Calculated properties

diamond-cubic Ge (space group Fd-3m), substitutional carbon impurity adjacent to a substitutional bismuth impurity, at the measured lattice, charge 0, spin 1/2, about C3v symmetry, nucleus: Bi with 1 C at 2.56 Å and 3 Ge at 2.71 to 2.72 Å, part of the defect, 2.56 Å from the atom with the most spin / DD-PBE0 on HSE06 geometries (remark: the isotropic part lacks core polarization) / ²⁰⁹Bi isotropic hyperfine coupling constant A_iso: 6317 MHz / anisotropic ²⁰⁹Bi hyperfine constant b (A∥ = a + 2b): 3.35 MHz
diamond cubic Si, substitutional bismuth impurity, charge 0, spin 1/2, about Td symmetry, nucleus: Bi with 4 Si at 2.63 Å, part of the defect, 2.63 Å from the atom with the most spin / HSE06 (remark: the cell is far too small for this state; the isotropic part lacks core polarization) / ²⁰⁹Bi isotropic hyperfine coupling constant A_iso: 3286 MHz / anisotropic ²⁰⁹Bi hyperfine constant b (A∥ = a + 2b): 0.00 MHz